DFT results

Calculations on the Ba<sub>3</sub>Ti<sub>2</sub>O<sub>7</sub> member of the Ruddlesden-Popper homologous series ((001) film at 0% biaxial strain, space group Fmm2, the ideal Ruddlesden-Popper cell's axes a ≤ b) with r²SCAN+rVV10 (remark: not checked against measurements; functionals disagree on how polar it is) yield a mean polar displacement of Ti along a of 0.089 Å, a mean polar displacement of Ti along b of 0.089 Å and a mean polar displacement of Ti along c of 0.000 Å.
With harmonic transition-state theory on r²SCAN+rVV10//rev-vdW-DF2, we obtain for the elementary step ScCl<sub>3</sub>* → ScCl<sub>2</sub>* + Cl* at the Al/Sc-terminated (111) surface of Al<sub>3</sub>Sc (remark: the same calculation in rev-vdW-DF2 missed its lab check on barriers) a log10 of the forward rate constant in s⁻¹ (200 °C) of 4.9, a log10 of the forward rate constant in s⁻¹ (300 °C) of 6.2, a log10 of the forward rate constant in s⁻¹ (400 °C) of 7.2, a log10 of the backward rate constant in s⁻¹ (300 °C, per site at unit coverages) of 11.9 and a log10 of the reaction probability per collision from the gas (300 °C) of 0.0.
Calculations on the gas-phase reaction V(NtBu)(NMe2)3 → V(NtBu)H(NMe2)2 + MeN=CH2 with PBE0-D3(BJ) yield a magnitude of the transition state's imaginary frequency of 210 cm-1, a C-H distance in the transition state (breaking bond) of 1.803 Å, a V-N distance in the transition state (breaking bond) of 2.536 Å and a V-H distance in the transition state (forming bond) of 1.694 Å.
Calculations on the V<sub>In</sub>-Li<sub>Zn</sub> associate in indium gallium zinc oxide InGaZnO<sub>4</sub> (No. 10) (ordered cation arrangement, at the In site with 6 O nearest neighbours, mean distance 2.19 Å, net magnetization 2 μB in charge state -2 and 1 μB in charge state -3) with HISS (remark: one charge is never the lowest (negative U); the pair isn't bound at some charges; such values missed their lab check) yield a vertical emission energy if radiative (electron capture at charge -2) of 0.63 eV, a vertical photoionization energy (electron release from charge -3) of 3.28 eV, a vertical emission energy if radiative (hole capture at charge -3) of 0.76 eV and a vertical photoionization energy (hole release from charge -2) of 3.41 eV.
With r²SCAN, we obtain for La,Ge-codoped m-Hf<sub>0.5</sub>Zr<sub>0.5</sub>O<sub>2</sub> (P21/c), 6.25% La and 3.12% Ge per cation site, compensating V_O on 1.56% of O sites (fully relaxed, single Zr<sub>15</sub>Hf<sub>14</sub>La<sub>2</sub>GeO<sub>63</sub> SQS) (remark: not checked against measurements) a shortest edge of the pseudocubic cell of 5.163 Å, a middle edge of the pseudocubic cell of 5.204 Å and a longest edge of the pseudocubic cell of 5.355 Å.
Calculations on MeCHO adsorbed on hydroxylated anatase TiO2(001), with 4.7 terminal OH per nm² (coverage 0.78 × 10¹⁴ cm⁻², molecular state) with r²SCAN+rVV10 (remark: the real surface's reconstruction is left out; at best metastable, as a reacted form is lower in r2SCAN+rVV10) yield a net Bader charge on the adsorbate of 0.06 e and a vacuum level shift on adsorption of -0.73 eV.
With HSE, we obtain for the H<sub>i</sub>-V<sub>N</sub> associate in wurtzite AlN (charge +1, spin 1/2, about C1 symmetry, nucleus: Al with 3 N at 1.85 to 1.89 Å, 3.17 Å from the atom with the most spin) (remark: this charge is never the stable one; the isotropic part lacks core polarization) an isotropic ²⁷Al hyperfine coupling a of 216 MHz and an axial ²⁷Al hyperfine coupling b (A∥ = a + 2b) of 20.7 MHz.
With rev-vdW-DF2//r²SCAN+rVV10, we obtain for the reaction C11H19O2* + H* → Hthd at a full inhibitor layer of 2,2,6,6-tetramethyl-3,5-heptanedione (enol) (bound by Hthd + OH* → C11H19O2* + H2O; 1.8 per nm²) on amorphous Al<sub>2</sub>O<sub>3</sub> surface bearing 7.2 OH groups per nm² (cell footprint 1.11 nm²) (remark: r2SCAN+rVV10 missed its lab check on layers' densities and losses; one patch of a glass that a learned potential made; the slab has a lower form) a reaction energy (to the adsorbed products) of 1.30 eV, a reaction energy (to the separated products) of 2.66 eV and a desorption energy of the gaseous product of 1.37 eV.